First-principles data

Crystal	Symmetry	System	Method	Remark	Result
a free-standing (110) film of 4 cation layers cut from rutile (P42/mnm) GeO2	-	2×1 cell, with 4 H2O taken up on each face per 36 Å² cell	LDA on r2SCAN+rVV10 geometries	the same calculation in r2SCAN+rVV10 missed its lab check	surface energy (mean of both faces, relative to the crystal and free H2O at 0 K) -1.37 J m-2; integral adsorption energy per H₂O, starting from the uncovered film (negative for exothermic uptake) -1.477 eV
(110) face of silicon in which every outermost atom carries one hydrogen atom	-	reaction AsH3 → AsH2* + H* (opening one of the surface's Si-Si bonds), 1.25 nm² of surface per supercell	ωB97M-V//r2SCAN+rVV10 with a CCSD(T) cluster correction	not checked against measurements	reaction energy with the products still adsorbed, referenced to the separated reactants 0.10 eV
Sc/Ta co-doped orthorhombic Pbcn ZrO₂ with 12.5% Sc and 12.5% Ta on the cation sites	-	relaxed lattice parameters and positions (zero stress), one Zr₂₄Sc₄Ta₄O₆₄ SQS, no configurational averaging	DFT-r2SCAN	not checked against measurements	minimum pseudocubic lattice parameter 4.938 Å; middle pseudocubic lattice parameter 5.214 Å; max(apc, bpc, cpc) 5.719 Å
gas-phase dissociation Ti(OMe)4(OH2) → Ti(OMe)3(OH2) + OCH3	-	-	PBE0-D3(BJ)//ωB97X-D3(BJ)	not checked against measurements	bond dissociation energy D_0 3.72 eV
N(CH₃)₂ on the Si-precovered (15.7 atoms nm⁻²), Si-terminated tetragonal MoSi₂(112) surface	-	slab area 1.65 × 10⁻¹⁴ cm² per cell	r2SCAN+rVV10//rev-vdW-DF2	the same calculation in rev-vdW-DF2 missed its lab check on clean surfaces; the surface itself rearranges; the layer rearranges into a lower form than its reference; the search may have missed a lower arrangement of the layer; the layer is metastable	formation energy (gas-phase references: CH₄, NH₃, H₂) 0.54 eV
amorphous Al2O3 with 7.2 OH per nm²	-	C atom (in C2H6ClSi; bonded to 3 H and Si; one of 2 alike) of reacted SiMe2Cl2 (split into C2H6ClSi (on O) and Cl (with no bond to the surface)), coverage 0.90 per nm²	r2SCAN ΔSCF on r2SCAN+rVV10 geometries	its lab check passed, but had no case like this; one small patch, and a learned potential made the glass; the surface is metastable, as it has a lower form; other products may be lower	C 1s core-level binding energy (CLBE, from the surface's pre-adsorption vacuum level, aligned to one measured peak) 289.16 eV
HCOOH/Ir(111), clean surface	-	molecular adsorbate, areal density 0.98 nm⁻²	r2SCAN+rVV10	-	substrate deformation energy E_def,sub 0.06 eV; E_def(adsorbate) 0.14 eV; interaction energy between the distorted adsorbate and distorted surface -1.09 eV; nonlocal vdW term of the adsorption energy -0.28 eV; adsorption ΔZPE 0.01 eV; highest harmonic wavenumber of the adsorbate 3098 cm^-1
gaseous Ni(CO)2(N2)⁻	-	doublet, anion of: dicarbonyl(dinitrogen)nickel	ωB97X-D3(BJ)	-	ZPVE 0.625 eV; harmonic wavenumber of the lowest-frequency vibration 66 cm^-1; maximum harmonic wavenumber ν̃_max 2164 cm^-1
gaseous RuI(CO)2	-	name: dicarbonyliodoruthenium	PBE0-D3(BJ)//ωB97X-D3(BJ)	not checked against measurements	IP_vert 8.76 eV; adiabatic ionization energy (AIE) 8.41 eV; adiabatic electron affinity EA_ad 2.67 eV
gaseous LaCl2(NEtMe)⁻	-	doublet, anion of: dichloro(ethylmethylamido)lanthanum	ωB97X-D3(BJ)	-	La–Cl distance (center to ligand) 2.693 Å; r(La-N) 2.311 Å; angle subtended at La by two Cl atoms 116 °; smallest ∠(Cl–La–N) 109 °; largest Cl–La–N bond angle 114 °
reaction Al(CH3CH(CH2)CH3)(dmap)* → Al(dmap)* + CH3CH(CH2)CH3* on Al/Ni-terminated NiAl(110)	-	dmap: 1-dimethylamino-2-propoxide	optB88-vdW//rev-vdW-DF2	this method puts whole depositions too far uphill	surface reaction energy ΔE, each adsorbate in its own cell 1.00 eV
reaction Hdmap* → dmap* + H* on Ni/Si-terminated NiSi(010) (axes b < a < c)	-	Hdmap: 1-dimethylamino-2-propanol, dmap: 1-dimethylamino-2-propoxide	harmonic transition-state theory on RPBE//rev-vdW-DF2	-	log10(kf/s⁻¹) at 200 °C 11.2; log10(kf/s⁻¹) at 300 °C 11.5; log10(kf/s⁻¹) at 400 °C 11.7; lg(k_rev/s⁻¹) at 300 °C, site-normalised, unit coverages 2.1; log10 of the reactive sticking coefficient at 300 °C -8.5
alpha-gallium nitride	-	cobalt interstitial, charge +1, spin 1, about C3v symmetry, nucleus: Ga with 4 N at 1.94 to 1.95 Å, 4.06 Å from the atom with the most spin, mean of 3 alike	DD-PBE0 on HSE06 geometries	the isotropic part lacks core polarization	⁶⁹Ga isotropic hyperfine coupling 45.5 MHz; axial hyperfine coupling constant b of ⁶⁹Ga (with A∥ = a + 2b) 2.53 MHz
ordered Hf₀.₅Zr₀.₅O₂	P1̄, No. 2	zinc interstitial, ordered phase of the alloy	DD-RSH-CAM	a lower state may be missing; this method missed its lab check	transition level ε(+2/0) measured from the VBM 5.08 eV; transition level ε(+2/0) measured down from the CBM 1.43 eV
α-quartz silica	P3₂21, No. 154	carbon-on-silicon substitution complexed with a nitrogen-on-oxygen substitution, charge 0, spin 1/2, about C1 symmetry, nucleus: C with 3 O at 1.39 Å and 1 N at 1.43 Å, part of the defect, 1.43 Å from the atom with the most spin	r2SCAN on HSE06 geometries	in a test radical the isotropic part was over 25% off the all-electron value	¹³C isotropic hyperfine parameter a_iso -29.6 MHz; axial component b of the carbon-13 hyperfine tensor (A∥ = a + 2b) 2.00 MHz
gas-phase ion-pair process e⁻ + PCl₂(NCO) → PCl₂⁺ + NCO⁻ + e⁻	-	-	CCSD(T)//ωB97X-D3(BJ)	not checked against measurements	thermodynamic threshold (T = 0 K) 8.58 eV